When an isolated sheet of monoclinic Hf2ZrTiS8 (space group P2/m) (3 monolayers) is calculated with PBE+D3(BJ), the CBM depth below vacuum is 5.62 eV.
We ran PBEsol on the (100) surface of Ni2GaSb (space group Pmn21) (5.4 Å film) and found that its electronic density of states near the Fermi level (within about 0.2 eV) is 0.661 states/eV per atom.
We ran MS2 on a Sb-for-S substitution (3-fold site) in trigonal Ge3C2S2 (space group P3) (sublattice concentration 1/8) and found that its electronic density of states near the Fermi level (within about 0.4 eV) is 0.104 states/eV per atom.
We ran PET-OMat-S (machine-learned potential) on a neutral Mg-site vacancy in tetragonal Mg4AlNbO8 (space group I-4) (28-site supercell, all Δμ = 0 relative to the elemental phases) and found that its ΔE_f is 7.77 eV.